Simulation summary

Crystal; Space group; Functional; Formation energy [eV/atom]
Ta6PdPt; Pm-3; r2SCAN meta-GGA; -0.3
KBe3MnF9; P-6c2; PBE+U; -3.4